Calculated properties

compound & symmetry & system & theory & mean distance to the nearest neighbour [Å] & distance between the film's outermost nuclei [Å] & shortest distance between two atoms [Å] \\
\hline
(110) RuCo$_{2}$Al surface & Fm$\bar{3}$m, No. 225 & 4.1 Å film & PBEsol & 2.392 & 2.301 & 2.365 \\